AlCuZr2 in Amm2, no. 38 by r²SCAN → distance between the nearest copper and aluminum atoms 2.52 Å, distance between the nearest zirconium and copper atoms 2.84 Å, distance between the nearest zirconium and aluminum atoms 2.86 Å